{"formula": "Mo monomer on Ta(110) with a quarter of the first-layer atoms replaced by Au", "xc": "r2SCAN+rVV10", "remark": "the added element's arrangement is assumed", "shortest distance to an Ta atom at the most stable adsorption site [Å]": 2.42, "elevation above the unadsorbed surface's outermost atom at the energetically lowest site [Å]": 1.43, "Bader charge in the most favourable adsorption site [e]": -0.29, "magnitude of the adatom's Hirshfeld magnetic moment (spin only) at the lowest-energy site [μB]": 0.00}
{"formula": "Nb/θ-TaN(0001) (single adatom, clean Ta-terminated surface)", "xc": "rev-vdW-DF2", "shortest distance to an Ta atom at the most stable adsorption site [Å]": 2.68, "elevation above the unadsorbed surface's outermost atom at the energetically lowest site [Å]": 2.02, "Bader charge in the most favourable adsorption site [e]": -0.04, "magnitude of the adatom's Hirshfeld magnetic moment (spin only) at the lowest-energy site [μB]": 0.86}
{"formula": "single Mo adatom on a pseudomorphic Ta overlayer two atomic layers thick on Mo(110)", "xc": "r2SCAN+rVV10", "remark": "the added element's arrangement is assumed", "nearest-neighbour distance to Ta at the saddle point for the most facile hop [Å]": 2.44, "elevation above the unadsorbed surface's outermost atom at the activated state of the easiest hop [Å]": 1.88, "Bader charge at the transition state for the most favourable hop [e]": -0.34, "magnitude of the Hirshfeld atomic spin population N↑ − N↓ of the adatom at the easiest hop's saddle point [μB]": 0.96}